Substitutional magnesium on the aluminum site (Mg_Al) in luzonite-type Ga3AlAs4 (ordered structure, atoms exchanged with the bulk elements) was studied in r²SCAN with HSE06 band edges (remark: not checked against measurements), where its formation energy with Fermi level in mid gap equals 0.29 eV and its most stable charge with Fermi level in mid gap equals -1 e.
Substitutional erbium on the scandium site (Er_Sc) in bixbyite Sc2O3 (24d site, coordinated by 6 O at 2.12 Å on average, elemental reservoirs) was studied in HSE06 hybrid DFT (remark: a hybrid suits this metal reservoir poorly; the guest's 4f shell is frozen; not checked against measurements), where its formation energy with Fermi level in mid gap equals 0.54 eV, its most stable charge with Fermi level in mid gap equals 0.00 e and its formation energy with Fermi level at valence band top (charge 0) equals 0.54 eV.
Zn on Al's site in InAlP2 [P-4m2] (with the pure elements as reservoirs) was studied in r²SCAN with HSE06 band edges (remark: not checked against measurements), where its formation energy with Fermi level in mid gap equals 0.87 eV and its most stable charge with Fermi level in mid gap equals -1 e.
Substitutional lead on the magnesium site (Pb_Mg) in MgZnO2 [Pmc2_1] (ordered structure, atoms exchanged with the bulk elements) was studied in HSE06 hybrid DFT (remark: not checked against measurements), where its formation energy with Fermi level in mid gap equals 4.75 eV, its most stable charge with Fermi level in mid gap equals 1 e, its formation energy with Fermi level at valence band top (charge +2) equals 1.30 eV, its formation energy with Fermi level at valence band top (charge +1) equals 2.82 eV and its formation energy with Fermi level at valence band top (charge 0) equals 4.82 eV.
An interstitial silver atom (Ag_i) in B4C [Cm] (atoms exchanged with reservoirs of the pure elements) was studied in HSE06 hybrid DFT (remark: a lower state may be missing; not checked against measurements), where its formation energy with Fermi level in mid gap equals 7.63 eV, its most stable charge with Fermi level in mid gap equals 1 e, its formation energy with Fermi level at valence band top (charge +1) equals 5.72 eV and its formation energy with Fermi level at valence band top (charge -1) equals 11.06 eV.
Within rev-vdW-DF2 with HSE06 band edges, an interstitial iron atom (Fe_i) in Zn4SeS3 [P-43m] (ordered structure, atoms exchanged with the bulk elements) (remark: a lower state may be missing; not checked against measurements) is found to have a formation energy with Fermi level in mid gap of 2.69 eV and a most stable charge with Fermi level in mid gap of 1 e.
Within rev-vdW-DF2 with HSE06 band edges, B on Nb's site in B-Nb2O5 [C2/c] (with the pure elements as reservoirs) (remark: not checked against measurements) is found to have a formation energy with Fermi level in mid gap of 5.06 eV and a most stable charge with Fermi level in mid gap of -2 e.
Substitutional carbon on the magnesium site (C_Mg) in MgZnSe2 [P-4m2] (ordered structure, atoms exchanged with the bulk elements) was studied in rev-vdW-DF2 with HSE06 band edges (remark: not checked against measurements), where its formation energy with Fermi level in mid gap equals 7.14 eV and its most stable charge with Fermi level in mid gap equals 0.00 e.
An interstitial copper atom (Cu_i) in Si2CN4 [Aea2] (atoms exchanged with reservoirs of the pure elements) was studied in r²SCAN with HSE06 band edges (remark: a lower state may be missing; not checked against measurements), where its formation energy with Fermi level in mid gap equals 2.23 eV and its most stable charge with Fermi level in mid gap equals 1 e.
Substitutional erbium on the magnesium site (Er_Mg) in normal spinel MgAl2O4 (atoms exchanged with reservoirs of the pure elements) was studied in r²SCAN with HSE06 band edges (remark: the guest's 4f shell is frozen; not checked against measurements), where its formation energy with Fermi level in mid gap equals -0.52 eV and its most stable charge with Fermi level in mid gap equals 1 e.
Within rev-vdW-DF2 with HSE06 band edges, Hf on Si's site in ZrSiO4 [I41/amd] (with the pure elements as reservoirs) (remark: not converged with the cell's size; not checked against measurements) is found to have a formation energy with Fermi level in mid gap of 0.98 eV and a most stable charge with Fermi level in mid gap of 0.00 e.
Within r²SCAN+rVV10 with HSE06 band edges, substitutional boron on the sulfur site (B_S) in 1T-HfS2 (best-case growth conditions for incorporation, μ_B = -0.16 eV and μ_S = -1.23 eV with the elemental standard states as zero) (remark: not checked against measurements) is found to have a formation energy with Fermi level in mid gap of 3.95 eV.